crystal, case, theory, remark, closest Ti-Ir separation at the solute atom [Å], Bader charge on the Ti solute atom [e], local magnetic moment of the Ti solute from Hirshfeld analysis [μB], atomic volume of the Ti solute (Voronoi) [Å^3]
Ti at the coincidence interface between Ir(111) and bcc Ta(110), "preferred site, one solute per 0.77 nm², interface cell of 6:5 surface cells, relative rotation 19.5°, strain applied to Ta 0.8% and -1.3%", r2SCAN meta-GGA, "an idealized interface, with no sites tried inside the Ta", 2.64, 1.61, 0.00, 14.1